First-principles data

Q: What does PBEsol+SOC give for Cs₃MnCl₅ (I4/mcm)?
A: The largest local magnetic moment (spin contribution) is 4.316 μ_B and the maximum magnitude of the site-projected orbital moment is 0.003 μ_B.

Task: estimate the r²SCAN result for ordered Ti₂Al₀.₅Ga₀.₅ (Cmmm).
Answer: ΔEf -0.35 eV/atom

Q: What does PBEsol+SOC give for BeCd₂Se₂Te (P3m1)?
A: The hole conductivity effective mass (directional harmonic mean) is 0.190 m_e.

Task: estimate the GGA-PBEsol result for TlMgBiI₆ (P312).
Answer: stiffness matrix element C33 15.15 GPa, stiffness matrix element C44 6.99 GPa, Poisson's ratio from the Hill-averaged bulk and shear moduli 0.337, polycrystalline longitudinal sound velocity 2.062 km s⁻¹, vt (polycrystal) 1.023 km s⁻¹ and Debye temperature (elastic) 98.60 K

Task: estimate the r²SCAN result for RbCrS₂O₈ (P-3) (on the lattice of KCrS2O8).
Answer: largest local magnetic moment (spin contribution) 2.840 μ_B

Task: estimate the GGA-PBEsol result for SnO₂ (P6₃/mmc).
Answer: effective mass of electrons 0.25 m_e
Experiment gives SnO2 (P42/mnm) an electron mass of 0.3 m_e (density-of-states).

Task: estimate the HSE result for Cd₅ZnSTe₅ (Pmm2).
Answer: threshold energy for strong absorption (10 per micrometer) 2.957 eV, optical reflectance for 589 nm light 22.98 %, refractive index n (λ = 589 nm) 2.820, imaginary part of the refractive index at 589 nm 0.233, refractive index n (λ = 193 nm) 1.848 and imaginary part of the refractive index at 193 nm 1.906

Q: What does LDA give for Co₃P₄ (Immm)?
A: The electronic density of states near the Fermi level (within about 0.2 eV) is 0.691 states/eV per atom.